InSbSe2 (R-3m), As substituting for Se, 1 in 14
functional: mBEEF
remark: doubtful: it includes the strain energy of another functional's geometry
substitution energy: 0.57 eV

monoclinic LaAu₃Ge(010) slab (Cm), 13.0 Å film
functional: DFT-HSE06
density of states within about 0.2 eV of the Fermi level: 0.374 states/eV per atom

cubic TiTaNbRh (F-43m)
functional: GAM
remark: doubtful: it includes the strain energy of another functional's geometry
formation energy: -0.24 eV per atom

monoclinic Ca₂Sc₂AlSe₆ (C2/m)
functional: PET-MAD-S 1.6 (machine-learned potential)
shear modulus (Hill average): 35.95 GPa
Young's modulus (Hill average): 87.03 GPa
highest zone-centre vibration of the computed cell: 306.0 cm⁻¹
energy of mixing from Ca2Sc3Se6 and Ca2Al3Se6 in the C2/m structure: -0.110 meV/atom
Poisson's ratio (Hill average): 0.210
longitudinal speed of sound in a polycrystal: 4.839 km/s

tetragonal CoCu₂Al₂ (I4mm), Ni substituting for Co, 1 in 5
functional: DFT-HSE06
remark: doubtful: it includes the strain energy of another functional's geometry
substitution energy: -0.95 eV

orthorhombic TiTaB₃ (Cmcm)
functional: DFT-PBEsol
remark: without LO-TO splitting
highest zone-center phonon frequency: 898 cm⁻¹

triclinic Hf₂ZrSnSe₃S₅ (P1)
functional: HLE17
remark: doubtful: the gap is so narrow that the bands may be crossed or inverted
calculated band gap: 0.11 eV

monoclinic Ti₂VO₅ (C2/c), Pb substituting for Ti, 1 in 8
functional: vdW-DF-cx
net spin moment of the cell: 10 μB
largest spin moment on one atom: 2.096 μB

tetragonal VW₈(110) slab (I4/mmm), 13.3 Å film
functional: r²SCAN+rVV10
work function: 4.93 eV

monoclinic ordered Ta₀.₈₇₅Nb₀.₁₂₅C (P2/m)
functional: r²SCAN-L
density of states within about 0.4 eV of the Fermi level: 0.313 states/eV per atom

Cu3Al2InSe6 (C2)
functional: HISS+SOC
calculated band gap: 1.62 eV

LaCoGeN (P4/nmm), neutral O interstitial, 32-atom cell, from the pure elements
functional: OFR2
remark: doubtful: it includes the strain energy of another functional's geometry
formation energy: -2.36 eV